Computed values

Calculations on interstitial H paired with Ti substituting for Cu in copper (Cu) in Fm-3m, No. 225 (108-site supercell, 1.96 Å apart, sharing 4 host neighbours, H beside 5 Cu) with RPBE on rescaled r2SCAN geometries (remark: not checked against measurements) yield a pair binding energy (positive when binding is favorable) of 0.137 eV.